the Sr5Ga2 (100) surface in C2/c (thickness t = 9.0 Å) was studied in HSE06, where its density of states within about 0.2 eV of the Fermi level equals 0.850 states/eV per atom.